Calculated properties

SrY2Ir2 (I4/mmm), 193Ir Mössbauer spectrum by r²SCAN -> quadrupole splitting (Ir) -1.89 mm/s, field gradient Vzz (Ir) -12.3 ×10²¹ V/m², field gradient's asymmetry (Ir) 0.00
Zr2Ir2In (P4/mbm), 193Ir Mössbauer spectrum by r²SCAN -> quadrupole splitting (Ir) 2.08 mm/s, field gradient Vzz (Ir) 12.5 ×10²¹ V/m², field gradient's asymmetry (Ir) 0.72
Al2AuCu3 (C2/m), gold-197 Mössbauer spectra by r²SCAN -> quadrupole splitting (Au) -0.59 mm/s, field gradient Vzz (Au) -5.48 ×10²¹ V/m², field gradient's asymmetry (Au) 0.37
Zn4AuTi (P6/mmm), gold-197 Mössbauer spectra by r²SCAN -> quadrupole splitting (Au) -2.23 mm/s, field gradient Vzz (Au) -21.0 ×10²¹ V/m², field gradient's asymmetry (Au) 0.01